Computed values

- intermetallic ZrPtCuIn (F-43m): r²SCAN volume per atom 17.2 Å³/atom
- sodium actinium technetium oxide (NaAcTc2O8) (I-4): r²SCAN volume per atom 14.5 Å³/atom